Calculations on MoW<sub>3</sub>Se<sub>8</sub> in P-6m2 (at 4 GPa) with PBE+D3(BJ) yield a m<sub>h</sub>* (harmonic average over directions) of 0.760 mₑ.
With r²SCAN+rVV10, we obtain for Ca2SnGeF8 in P4mm (remark: doubtful) a m<sub>h</sub>* (harmonic average over directions) of 2.539 mₑ.
Calculations on hexagonal boron nitride (+3.6% shear strain between [1-100] and [11-20]) with MS2 (remark: doubtful) yield a m<sub>h</sub>* (harmonic average over directions) of 1.049 mₑ.
With r2SCAN meta-GGA, we obtain for Al<sub>3</sub>ScO<sub>6</sub> in R3 (remark: doubtful) a m<sub>h</sub>* (harmonic average over directions) of 1.057 mₑ.
With r2SCAN meta-GGA, we obtain for In<sub>3</sub>ScGa<sub>2</sub>N<sub>6</sub> in C2 a m<sub>h</sub>* (harmonic average over directions) of 0.617 mₑ.
With DFT (PBE), we obtain for thortveitite-type zinc pyrovanadate (on the lattice of Zn2As2O7) a m<sub>h</sub>* (harmonic average over directions) of 2.207 mₑ.
Calculations on double perovskite barium zinc tungstate (-1.2% uniaxial strain along [110]) with GLLB-SC (remark: doubtful) yield a m<sub>h</sub>* (harmonic average over directions) of 0.931 mₑ.
With PW91, we obtain for BaSc2ZrO6 in P4/mmm (remark: doubtful) a m<sub>h</sub>* (harmonic average over directions) of 0.923 mₑ.
With GLLB-SC, we obtain for Cu<sub>3</sub>K<sub>3</sub>As<sub>2</sub> in R-3m (+3% biaxial strain in the (0001) plane, other dimensions held) a m<sub>h</sub>* (harmonic average over directions) of 0.979 mₑ.
Calculations on LiHO in Pmc2<sub>1</sub> with PBE+D3(BJ) (remark: doubtful) yield a m<sub>h</sub>* (harmonic average over directions) of 2.276 mₑ.
With DFT (PBEsol), we obtain for Ta3NbO10 in Pm (at 15 GPa) a m<sub>h</sub>* (harmonic average over directions) of 1.884 mₑ.
With DFT (PBE), we obtain for lithium bismuthide in P6<sub>3</sub>/mmc (-2.4% uniaxial strain along [0001], other dimensions held) a m<sub>h</sub>* (harmonic average over directions) of 0.249 mₑ, a total energy per atom referenced to zero strain of 2.967 meV/atom and an applied uniaxial stress (σ > 0 for tension) of -1.719 GPa.